Calculated properties

Within ωB97M-V/SMD//B3LYP-D4, the aqueous reaction of OH⁻ and N(CH3)4⁺ with Si(NHSiH3)2(OH)-NHSiH3 (a model cluster for Si3N4) that breaks the Si–N bond (reactants plus 3 explicit H2O, preformed etchant complex conc. 1 M, associative mechanism) (remark: this method missed its lab check; in ωB97M-V/SMD it lies below a neighboring minimum, so is no barrier from that side) is found to have a Gibbs energy of the third transition state relative to the separated reactants (Si-N breaks, 25 °C) of 37.5 kJ/mol.
the reaction of HCl with GaCl2(H2O)–PH2 (model compound for GaP) that cleaves the Ga–P linkage in aqueous solution (1 M pre-complexed etchant, +3 explicit H2O, new metal-ligand bond forms first) was studied in PBE0-D3(BJ)/SMD//B3LYP-D4 (remark: this method missed its lab check; in ωB97M-V/SMD it lies below a neighboring minimum, so is no barrier from that side; includes the metal's uptake of water; the metal may hold too few waters), where its Gibbs energy of the third transition state relative to the separated reactants (Ga-P breaks, 25 °C) equals -11.7 kJ/mol.
the aqueous cleavage of the Si-Si bond of SiH2(OH)-SiH2OH (a cluster model of silicon) by F⁻ (3 further explicit waters, etchant at 1 mol/L, associative path) was studied in ωB97M-V/SMD//B3LYP-D4 (remark: this method missed its lab check; in ωB97M-V/SMD it lies below a neighboring minimum, so is no barrier from that side), where its Gibbs energy of the third transition state relative to the separated reactants (H transfer, 25 °C) equals 48.1 kJ/mol.
Within r2SCAN-D4/SMD//B3LYP-D4, the aqueous cleavage of the Sb-O bond of Sb(OH)2-OSb(OH)2 (a cluster model of the native oxide of a III-V compound of Sb) by HCl (3 further explicit waters, etchant at 1 mol/L, its parts already together, associative path) (remark: this method missed its lab check; no saddle was found, so a constrained structure stands in for it) is found to have a Gibbs energy of the third transition state relative to the separated reactants (Sb-O breaks, 25 °C) of -0.9 kJ/mol.
the Si–Si cleavage step in silicon wet etching by aqueous OH⁻ with N(CH3)4⁺ (cluster model SiH(SiH3)2-SiH3) (reactants plus 3 explicit H2O, preformed etchant complex conc. 1 M, associative mechanism) was studied in ωB97M-V/SMD//B3LYP-D4 (remark: this method missed its lab check; in ωB97M-V/SMD it lies below a neighboring minimum, so is no barrier from that side), where its Gibbs energy of the third transition state relative to the separated reactants (H transfer, 25 °C) equals 37.1 kJ/mol.
Within PBE0-D3(BJ)/SMD//B3LYP-D4, the aqueous cleavage of the Sn-O bond of Sn(OH)3-OZn(OH)(H2O)2 (a cluster model of an oxide of In, Ga, Zn or Sn, such as IGZO or ITO) by HF with H3O⁺ (1 M pre-complexed etchant, +3 explicit H2O, new metal-ligand bond forms first) (remark: this method missed its lab check; in ωB97M-V/SMD it lies below a neighboring minimum, so is no barrier from that side; includes the metal's uptake of water; the metal may hold too few waters; forms with a further bridge, which can be much lower, were left out) is found to have a Gibbs energy of the third transition state relative to the separated reactants (Sn-O breaks, 25 °C) of -135.5 kJ/mol.
Within ωB97M-V/SMD//B3LYP-D4, Si–N bond rupture upon H3PO4 attack on the silicon nitride model compound Si(NH2)F2-NHSiH3 in aqueous media (explicit solvation by 3 further H2O, 1 mol dm⁻³ etchant, by an associative mechanism) (remark: this method missed its lab check; in ωB97M-V/SMD it lies below a neighboring minimum, so is no barrier from that side) is found to have a Gibbs energy of the third transition state relative to the separated reactants (H transfer, 25 °C) of -18.4 kJ/mol and a Gibbs energy of the fourth transition state relative to the separated reactants (2 H transfers, 25 °C) of -52.0 kJ/mol.
Si–N bond rupture upon HF attack on the silicon nitride model compound Si(OH)F2-NHSiH3 in aqueous media (explicit solvation by 3 further H2O, 1 mol dm⁻³ etchant, by an associative mechanism) was studied in ωB97M-V/SMD//B3LYP-D4 (remark: this method missed its lab check; no saddle was found, so a constrained structure stands in for it), where its Gibbs energy of the third transition state relative to the separated reactants (Si-N breaks, 25 °C) equals -5.4 kJ/mol.
Within PBE0-D3(BJ)/SMD//B3LYP-D4, the aqueous Si(OH)F2-OSi(OH)3 + HF2⁻ reaction (Si–O cleavage, SiO2 cluster model) (explicit solvation by 3 further H2O, 1 mol dm⁻³ etchant, by an associative mechanism) (remark: this method missed its lab check; in ωB97M-V/SMD it lies below a neighboring minimum, so is no barrier from that side) is found to have a Gibbs energy of the third transition state relative to the separated reactants (H transfer, 25 °C) of 2.5 kJ/mol and a Gibbs energy of the fourth transition state relative to the separated reactants (Si-O breaks, 25 °C) of 1.2 kJ/mol.
Within r2SCAN-D4/SMD//B3LYP-D4, the aqueous cleavage of the In-As bond of InCl2(H2O)-AsH2 (a cluster model of InAs) by HCl (3 further explicit waters, etchant at 1 mol/L, its parts already together, a path on which the metal first binds the new group) (remark: this method missed its lab check; in ωB97M-V/SMD it lies below a neighboring minimum, so is no barrier from that side; the vibrations don't confirm a saddle; includes the metal's uptake of water; the metal may hold too few waters) is found to have a Gibbs energy of the third transition state relative to the separated reactants (In-As breaks, 25 °C) of 6.6 kJ/mol.
the Si–Si bond-breaking reaction of NH4⁺/F⁻ with Si(SiH3)F2-SiH3, a cluster model for silicon, in water (reactants plus 3 explicit H2O, preformed etchant complex conc. 1 M, associative mechanism) was studied in r2SCAN-D4/SMD//B3LYP-D4 (remark: this method missed its lab check; in ωB97M-V/SMD it lies below a neighboring minimum, so is no barrier from that side), where its Gibbs energy of the third transition state relative to the separated reactants (2 H transfers, 25 °C) equals 28.1 kJ/mol.
Within LC-ωPBE-D3(BJ)/SMD//B3LYP-D4, the aqueous Si(NH2)3-NHSi(CH3)3 + OH⁻ reaction (Si–N cleavage, SiCN cluster model) (explicit solvation by 3 further H2O, 1 mol dm⁻³ etchant, by an associative mechanism) (remark: this method missed its lab check; in ωB97M-V/SMD it lies below a neighboring minimum, so is no barrier from that side) is found to have a Gibbs energy of the third transition state relative to the separated reactants (Si-N breaks, 25 °C) of 53.6 kJ/mol.
Within r2SCAN-D4/SMD//B3LYP-D4, the oxidation of the In–Sb bond in the InSb cluster model InCl2(H2O)-SbH2 by H2O2 in aqueous solution (extra explicit H2O: 3, etchant: 1 mol/L, reaction type: multistep oxidation) (remark: this method missed its lab check; in ωB97M-V/SMD it lies below a neighboring minimum, so is no barrier from that side; the vibrations don't confirm a saddle; includes the metal's uptake of water; the metal may hold too few waters) is found to have a Gibbs energy of the third transition state relative to the separated reactants (In-Sb breaks, 25 °C) of -247.3 kJ/mol.
the aqueous-phase F⁻ attack that cleaves the Si–N bond of the SiN_x model cluster SiF3-NH2 (explicit solvation by 3 further H2O, 1 mol dm⁻³ etchant, by an associative mechanism) was studied in DLPNO-CCSD(T)/CBS//B3LYP-D4 plus ωB97M-V/SMD solvation (remark: this method missed its lab check; in ωB97M-V/SMD it lies below a neighboring minimum, so is no barrier from that side), where its Gibbs energy of the third transition state relative to the separated reactants (2 H transfers, 25 °C) equals 16.8 kJ/mol.
the aqueous cleavage of the Si-H bond of Si-H on the dimer of a nine-atom cage cut from Si(100) and capped with H (a cluster model of silicon) by OH⁻ (explicit solvation by 3 further H2O, 1 mol dm⁻³ etchant, by an associative mechanism) was studied in r2SCAN-D4/SMD//B3LYP-D4 (remark: this method missed its lab check; in ωB97M-V/SMD it lies below a neighboring minimum, so is no barrier from that side), where its Gibbs energy of the third transition state relative to the separated reactants (H transfer, 25 °C) equals 43.6 kJ/mol.
Within ωB97M-V/SMD//B3LYP-D4, the reaction of SiF3–OSi(OSiH3)3 (model compound for SiO2) with HF and the H3O⁺ ion that cleaves the Si–O linkage in water (reactants plus 3 explicit H2O, preformed etchant complex conc. 1 M, associative mechanism) (remark: this method missed its lab check; in ωB97M-V/SMD it lies below a neighboring minimum, so is no barrier from that side) is found to have a Gibbs energy of the third transition state relative to the separated reactants (H transfer, 25 °C) of 19.7 kJ/mol.
Within PBE0-D3(BJ)/SMD//B3LYP-D4, the aqueous cleavage of the Si-N bond of Si(NH2)2F-NHSiH3 (a cluster model of silicon nitride) by OH⁻ (4 further explicit waters, etchant at 1 mol/L, associative path) (remark: this method missed its lab check; in ωB97M-V/SMD it lies below a neighboring minimum, so is no barrier from that side) is found to have a Gibbs energy of the third transition state relative to the separated reactants (Si-N breaks and H transfer, 25 °C) of 18.4 kJ/mol.
the aqueous SiF3-OSi(OH)3 + H2PO4⁻ reaction (Si–O cleavage, SiO2 cluster model) (explicit solvation by 3 further H2O, 1 mol dm⁻³ etchant, by an associative mechanism) was studied in ωB97M-V/SMD//B3LYP-D4 (remark: this method missed its lab check; in ωB97M-V/SMD it lies below a neighboring minimum, so is no barrier from that side), where its Gibbs energy of the third transition state relative to the separated reactants (H transfer, 25 °C) equals -13.0 kJ/mol.
Within DLPNO-CCSD(T)/CBS//B3LYP-D4 plus ωB97M-V/SMD solvation, the aqueous SiH3-SnH3 + HF2⁻ reaction (Si–Sn cleavage, SiGeSn cluster model) (explicit solvation by 3 further H2O, 1 mol dm⁻³ etchant, by an associative mechanism) (remark: this method missed its lab check; in ωB97M-V/SMD it lies below a neighboring minimum, so is no barrier from that side) is found to have a Gibbs energy of the third transition state relative to the separated reactants (Si-F forms and H transfer, 25 °C) of 46.9 kJ/mol.
Si–Si bond scission by HF2⁻ in water for the silicon model cluster Si(OH)2F–SiH3 (explicit solvation by 3 further H2O, 1 mol dm⁻³ etchant, by an associative mechanism) was studied in LC-ωPBE-D3(BJ)/SMD//B3LYP-D4 (remark: this method missed its lab check; in ωB97M-V/SMD it lies below a neighboring minimum, so is no barrier from that side), where its Gibbs energy of the third transition state relative to the separated reactants (H transfer, 25 °C) equals 57.2 kJ/mol.
the reaction of HCl with In(OH)2(H2O)–SbH2 (model compound for InSb) that cleaves the In–Sb linkage in aqueous solution (1 M pre-complexed etchant, +3 explicit H2O, new metal-ligand bond forms first) was studied in r2SCAN-D4/SMD//B3LYP-D4 (remark: this method missed its lab check; the vibrations don't confirm a saddle; includes the metal's uptake of water; the metal may hold too few waters), where its Gibbs energy of the third transition state relative to the separated reactants (In-Sb breaks, 25 °C) equals 14.5 kJ/mol.
the Si(OH)2F-OSi(OH)3 + 2 HF reaction (aqueous, Si-O cleavage, SiO2 cluster model) (reactants plus 3 explicit H2O, preformed etchant complex conc. 1 M, associative mechanism) was studied in r2SCAN-D4/SMD//B3LYP-D4 (remark: this method missed its lab check; in ωB97M-V/SMD it lies below a neighboring minimum, so is no barrier from that side), where its Gibbs energy of the third transition state relative to the separated reactants (Si-O breaks, 25 °C) equals 29.9 kJ/mol.
Within PBE0-D3(BJ)/SMD//B3LYP-D4, the reaction of H3PO4 with SiF3–OSi(OH)2F (model compound for SiO2) that cleaves the Si–O linkage in aqueous solution (explicit solvation by 3 further H2O, 1 mol dm⁻³ etchant, by an associative mechanism) (remark: this method missed its lab check; in ωB97M-V/SMD it lies below a neighboring minimum, so is no barrier from that side) is found to have a Gibbs energy of the third transition state relative to the separated reactants (H transfer, 25 °C) of 27.9 kJ/mol.
Ge-Ge bond cleavage by H3PO4 in the germanium cluster model Ge(GeH3)(OH)2-GeH3 in water (explicit solvation by 3 further H2O, 1 mol dm⁻³ etchant, by an associative mechanism) was studied in r2SCAN-D4/SMD//B3LYP-D4 (remark: this method missed its lab check; in ωB97M-V/SMD it lies below a neighboring minimum, so is no barrier from that side), where its Gibbs energy of the third transition state relative to the separated reactants (2 H transfers, 25 °C) equals 101.3 kJ/mol.